BaPb₃Cl₈ (space group Pm3̄m, #221) was studied in DFT-HSE06, where its calculated minimum direct band gap equals 4.81 eV.
FeP₂S (space group P1̄, #2) (non-spin-polarized) was studied in DFT-r2SCAN, where its ΔEf equals -0.4 eV atom⁻¹.
Zn2Al (space group P63/mmc) was studied in isotropic Eliashberg theory in PBEsol, where its superconducting Tc within the isotropic approximation to Eliashberg theory equals 0.3 K.
Within r2SCAN+rVV10, from the Fermi surface, Rb₂CdIn₄As (space group P4mm, #99) is found to have an average plasma frequency of 3.45 eV.
Nb₅V₄S (space group Amm2, #38) was studied in DFT-r2SCAN, where its spin polarization P of the electric current (P < 0 for minority spin) equals 0.0 %, its minimum plasma energy ħω_p over all directions equals 1.17 eV, its largest plasma energy ħω_p along any direction equals 4.43 eV, its ρ × λ equals 11.4 10⁻¹⁶ Ω m², its lowest principal value of the ρλ tensor equals 7.3 10⁻¹⁶ Ω m² and its highest ρλ among the transport axes equals 72.9 10⁻¹⁶ Ω m².
LaIn₃Te₄ (space group Pm3̄m, #221) was studied in r2SCAN+rVV10, where its mass density equals 6.33 g/cm3, its energy relative to the most stable decomposition products equals 115 meV/atom, its E_coh equals 3.54 eV atom⁻¹ and its density of states at the Fermi energy equals 0.43 per eV per atom.
Within DFT-HSE06, Ca₃La₂YO₃(BO₃)₃ (space group P1, #1) is found to have a calculated Eg of 5.7 eV.
ZrTaC₂ (space group R3̄m, #166) was studied in PBEsol with the coupling to phonons, where its electronic specific heat coefficient γ equals 4.05 mJ/(mol K²).